compound  space group  case  functional  remark  result
KSn2Cl5  I4/mcm  (001) surface, ending in half a plane of K over 2 Cl  r²SCAN+rVV10  -  isotropic surface stress f (tensile positive) -0.2 N/m
Cs2RbGe2Br7  C2/m  substitutional Ba impurity at the Cs site, chemical potential limit: equilibrium with host decomposition phases  r²SCAN+rVV10 with HSE06 band edges  further charges may be stable  formation energy ΔEf with the Fermi level at the center of the bandgap 1.33 eV
NdOCl  P4/nmm  C on O's site  r²SCAN with HSE06 band edges  further charges may be stable  ZPL (e⁻ capture at q = +2) 3.16 eV; Franck–Condon relaxation energy on electron trapping by the +2 charge state 0.99 eV; average phonon energy for electron capture in charge state +2 96 meV; classical electron capture barrier for charge state +2 1.20 eV; peak photon energy emitted if electron capture by the +2 charge state is radiative 2.17 eV; emission linewidth at room temperature for electron capture by the +2 charge state 0.74 eV
ThCr2Ge2  I4/mmm  (103) facet, terminated by Cr over Ge  r²SCAN  -  shift of the outer Cr atoms toward the vacuum, relative to the slab midplane -0.26 Å
alpha-quartz germanium dioxide  -  substitutional Al impurity at the Ge site complexed with a substitutional Y impurity at the Ge site  HSE06  Al_Ge–Y_Ge can rearrange into a lower defect; Y_Ge can rearrange into a lower defect  complex binding energy (Fermi level in the middle of the gap, energy released on pairing) -0.46 eV; complex binding energy (Fermi level at the conduction band minimum, energy released on pairing) -0.84 eV; complex binding energy (neutral defects, energy released on pairing) 1.81 eV
Cs3ZnH5  I4/mcm  substitutional Cu impurity at the Zn site  r²SCAN with HSE06 band edges  -  number of unpaired spins in charge state +1 0.00; number of unpaired spins in charge state 0 1; number of unpaired spins in charge state -1 0.00
cesium sodium hexacyanocobaltate(III)  P21/c  (010) facet, terminated by N over N, C and C  r²SCAN  -  occupied surface-state energy relative to the VBM 0.52 eV; isotropic surface stress f (tensile positive) 0.0 N/m
chalcopyrite cadmium germanium phosphide  I-42d  substitutional Al impurity at the Ge site, in the growth limit that most favours this defect  r²SCAN with HSE06 band edges  -  formation energy ΔEf with the Fermi level at the center of the bandgap 0.10 eV
Al3.75Fe0.25C3  R-3m  configurationally random alloy  r²SCAN  -  mean nearest-neighbour Al–C distance 2.06 Å; mean nearest-neighbour Fe–C distance 2.08 Å
SnS  Cmcm  (021) surface, ending in Sn over S  r²SCAN+rVV10  -  computed band gap at the surface 0.85 eV
Sr3Ir4In4  I-43m  (211) facet, terminated by In over SrIrIn  r²SCAN  -  work function φ 3.54 eV
LiBiF6  R-3  (10-14) surface, ending in half a plane of F over half a plane of F and LiBiF2  r²SCAN  -  specific surface energy 0.25 J m-2